DFT results

Mg-doped wurtzite ZnS with Mg on 8.33% of cation sites, stress-free, one quasi-random Zn44Mg4S48 cell, lowest unconstrained path found for polarization reversal in 48 formula units; r2SCAN (remark: not checked against measurements); switching barrier Eb 76.4 meV per formula unit
polar orthorhombic (Pca21) HfO2 with N on 3.12% of the anion sites and F on 3.12% of the anion sites, stress-free, Hf32O60N2F2 cell, uniform polarization reversal with oxygen crossing the cation planes, through Pbcm; HSE06 on r2SCAN+rVV10 geometries (remark: not checked against measurements); switching barrier Eb 191.9 meV per formula unit
polar o-ZrO2 co-doped on the cation sublattice with Sr (6.25%) and Mo (6.25%), stress-free, one quasi-random Zr28Sr2Mo2O64 cell, lowest unconstrained path found for polarization reversal in 32 formula units; r2SCAN+rVV10 (remark: not checked against measurements; the path passes a structure below both polar states; its saddle is one of uniform reversal); switching barrier Eb 2.4 meV per formula unit
wurtzite Al0.75Sc0.25N doped with Zr (6.25% of cation sites), charge-compensated by cation vacancies (2.08% of cation sites), (0001) film at +1% biaxial strain, one quasi-random Al32Sc12Zr3N48 cell, lowest unconstrained path found for polarization reversal in 48 formula units; r2SCAN+rVV10 (remark: not checked against measurements); switching barrier Eb 46.5 meV per formula unit
polar orthorhombic Hf0.5Zr0.5O2 (space group 29) with cation-site Sr at 3.12% and compensating O vacancies on 1.56% of the O sublattice, (111) film at -1% biaxial strain, one quasi-random Zr16Hf15SrO63 cell, lowest unconstrained path found for polarization reversal in 32 formula units; LDA (remark: not checked against measurements); switching barrier Eb 39.7 meV per formula unit
polar orthorhombic ZrO2 (space group 29) with cation-site Sr at 6.25% and compensating O vacancies on 3.12% of the O sublattice, (001) film at +2% biaxial strain, one quasi-random Zr30Sr2O62 cell, lowest unconstrained path found for polarization reversal in 32 formula units; LDA (remark: not checked against measurements); switching barrier Eb 27.5 meV per formula unit
Cd-doped wurtzite ZnO with Cd on 8.33% of cation sites, (0001) film at -1% biaxial strain, one quasi-random Zn44Cd4O48 cell, lowest unconstrained path found for polarization reversal in 48 formula units; r2SCAN (remark: not checked against measurements); switching barrier Eb 61.6 meV per formula unit
polar o-HfO2 co-doped on the cation sublattice with Y (12.5%) and Mo (6.25%), stress-free, one quasi-random Hf26Y4Mo2O64 cell, uniform polarization reversal with oxygen crossing the cation planes, through Pbcm; r2SCAN (remark: not checked against measurements); switching barrier Eb 193.8 meV per formula unit; energy offset of the reversed-polarization state from the starting state, without dopant migration 3.0 meV per formula unit; spontaneous polarization Ps (half the switched charge along c) 73.6 μC cm⁻²
wurtzite ZnO with Na on 8.33% of the cation sites and Al on 8.33% of the cation sites, stress-free, one quasi-random Zn40Na4Al4O48 cell, lowest unconstrained path found for polarization reversal in 48 formula units; r2SCAN (remark: not checked against measurements); switching barrier Eb 48.5 meV per formula unit
O-deficient orthorhombic Pca2_1 ZrO2 with uncompensated vacancies on 1.56% of the O sites, (111) film at +2% biaxial strain, Zr32O63 cell, uniform polarization reversal with oxygen crossing the cation planes, through Pbcm; r2SCAN+rVV10 (remark: not checked against measurements); switching barrier Eb 143.5 meV per formula unit; energy offset of the reversed-polarization state from the starting state, without dopant migration -0.3 meV per formula unit; spontaneous polarization Ps (half the switched charge along c) 69.8 μC cm⁻²; out-of-plane Ps 39.8 μC cm⁻²
polar orthorhombic (Pca21) HfO2 with Gd on 6.25% of the cation sites and compensating vacancies on 1.56% of the O sites, (001) film at +2% biaxial strain, one quasi-random Hf30Gd2O63 cell, uniform polarization reversal through the tetragonal structure; LDA (remark: not checked against measurements; the tetragonal structure is distorted); switching barrier Eb 60.1 meV per formula unit; energy offset of the reversed-polarization state from the starting state, without dopant migration 19.0 meV per formula unit; spontaneous polarization Ps (half the switched charge along c) 46.1 μC cm⁻²
wurtzite AlN with 12.5% Sr and 12.5% Sn on the cation sublattice, stress-free, one quasi-random Al36Sr6Sn6N48 cell, lowest unconstrained path found for polarization reversal in 48 formula units; LDA (remark: not checked against measurements); switching barrier Eb 71.4 meV per formula unit
wurtzite GaN with Zn on 16.7% of the cation sites and Sn on 16.7% of the cation sites, stress-free, one quasi-random Ga32Zn8Sn8N48 cell, uniform polarization reversal through the layered hexagonal structure; r2SCAN (remark: not checked against measurements); switching barrier Eb 393.9 meV per formula unit; energy offset of the reversed-polarization state from the starting state, without dopant migration -2.7 meV per formula unit; spontaneous polarization Ps (half the switched charge along c) 127.8 μC cm⁻²